Compound & Symmetry & Case & Functional & Remark & Result & measured \\
\hline
Ni2Si & P-62m & - & r2SCAN & - & ρ(300 K) 13.3 μΩ-cm & Ni2Si (orthorhombic, Pnma): resistivity 25 μΩ cm (approximate) \\
Sr4SbPBr2 & I-4m2 & - & HSE06 & - & volume per atom 34.5 Å^3/atom & - \\
V-W compound V2W3 & R-3m & - & r2SCAN+D3(BJ)-ATM & - & volume per atom 14.7 Å^3/atom & - \\
Sn8SSe6Te & Cmmm & on the lattice of Pb8SSe6Te & HSE06 & - & computed E_gap 0.00 eV & - \\
ZrTi2O (zirconium titanium oxide) & Imma & - & HSE06 & doubtful: the cells may differ in a second way, such as a distortion that only some of them made, so their differences needn't come from the stated change & electronic DOS in a window of about ±0.4 eV centered on the Fermi energy 0.360 states/eV per atom; max. Γ phonon freq. (computed cell) 564.2 cm⁻¹; energy of mixing ΔE_mix (reference states: Zr3O and Ti3O, both in space group R-3c) -31.47 meV per atom & - \\
AuAlI4 (gold aluminum iodide) & I-4 & - & HSE06 & - & formation energy from the elements -0.65 eV atom⁻¹ & - \\
YCo2P2 (yttrium cobalt phosphide) & I4/mmm & -0.8% biaxial strain in the (100) plane & PBEsol & - & volume per atom 13.2 Å^3/atom & - \\
Rb2AsPS4 & P1 & - & optPBE-vdW & - & volume per atom 31.1 Å^3/atom & - \\
CsGeSe3 & P-1 & - & r2SCAN & - & density 4.258 g cm⁻³; average nearest-neighbor distance 2.605 Å; lattice constant a 7.027 Å; unit-cell edge length b 7.501 Å; c 7.828 Å; average Ge-site bond length (5 nearest neighbors) 2.570 Å & CsGeSe3 (orthorhombic): density 4.319 g/cm³ (single crystal, calculated from X-ray cell) \\
K4Ca2Cd2BiSb3 & Fmm2 & - & PBEsol & - & isotropic aggregate VS 1.738 km/s; θD from elastic constants 177.5 K & - \\
Sc2SeS2 & Pm & - & HSE06 & doubtful: it includes the strain energy of another functional's geometry & energy of mixing ΔE_mix (reference states: Sc2Se3 and Sc2S3, both in space group P21/m) 3.435 meV per atom & - \\
PtPdAg4 & Pmmm & - & SevenNet-0 (machine-learned potential) & without LO-TO splitting & highest optical phonon frequency at Γ 169 cm⁻¹ & - \\
Pt-Cu-Ga compound PtCuGa & P6_3/mmc & - & r2SCAN & - & density 13.33 g cm⁻³; average nearest-neighbor distance 2.511 Å; lattice constant a 4.166 Å; c 5.443 Å; average Cu-site bond length (3 nearest neighbors) 2.405 Å & - \\
Mn-Co-Al compound Mn2Co3Al & Cmmm & - & WC & doubtful: it includes the strain energy of another functional's geometry & formation energy from the elements -0.23 eV atom⁻¹ & - \\
Ba2Sr2Ti2Se7S & P1 & - & PBEsol & - & average high-frequency dielectric constant 6.417; polarization-averaged long-wavelength refractive index 2.533 & - \\
Mn2STe & Pmn21 & at 1.5 GPa & r2SCAN & - & net magnetization 2.50 μB/atom & - \\